First-principles data

Within HSE06, a neutral vacancy on the Ga sublattice in Ca-La-Cu-Ga compound Ca2LaCu4Ga2 (C2/m, no. 12) (27-atom cell, chemical potentials of the pure elements) (remark: doubtful: it includes the strain energy of another functional's geometry) is found to have a formation enthalpy of 2.1 eV.
A neutral vacancy on the C sublattice (next to 6 Zr) in HfZrCTe (P-3m1, no. 164) (32-atom cell, chemical potentials of the pure elements) was studied in OFR2 (remark: doubtful: it includes the strain energy of another functional's geometry), where its formation enthalpy equals 3.2 eV.
Within r2SCAN, a Ca substitutional on Ti in LiNbO3-type ZnTiO3 (R3c, no. 161) (1/8 substitution) is found to have a substitution energy of 6.0 eV.
Within HSE06, Co2Ru4Ni6Cu3 (C2/m) is found to have a calculated band-gap energy of 0.0 eV.
the Cr-Ni compound CrNi5 (P4/mmm, no. 123) was studied in PBEsol, where its bulk modulus B equals 241 GPa.
Within LDA, the Ni-Cu-Al compound NiCu2Al (I-4m2, no. 119) is found to have an average DOS within approximately ±0.2 eV of the Fermi level of 0.419 states/eV per atom, a mean Fermi velocity ⟨vF⟩ of 6.694 10⁵ m/s, a VRH shear modulus G of 67.10 GPa, a Young's modulus E in the Hill approximation of 180.0 GPa, a c11 of 232.4 GPa and a c12 of 152.4 GPa.
Ra2LuSbO6 (Fm-3m, no. 225) was studied in PBEsol, where its static k value equals 20.
Within PBEsol, the (010) face of indium aluminum arsenide (InAl2As3) (Pmn2_1, no. 31) (12.4 Å thick film) is found to have a surface energy γ of 0.6 J/m^2.
Within HISS, a (101) film of Nb4CrSi3 (about 9 Å thick, with Hf for the outermost Nb) is found to have a calculated band-gap energy of 0.0 eV.
The (100) face of Mg-Ga-Al compound Mg2Ga2Al3 (C2/m, no. 12) (9.4 Å thick film) was studied in HSE06 (remark: doubtful: it includes the strain energy of another functional's geometry), where its surface energy γ equals 0.7 J/m^2.
barium indium arsenide (Ba3In2As4) (C2/m, no. 12) was studied in PET-MAD-S 1.6 (machine-learned potential) (remark: without LO-TO splitting), where its top zone-centre optical mode equals 220 cm⁻¹.
Within PBEsol+SOC, Ni2AsPO8 (Imm2, no. 44) is found to have a largest on-site spin moment of 0.817 μ_B and a highest atom-resolved orbital moment mL in absolute value of 0.083 μ_B.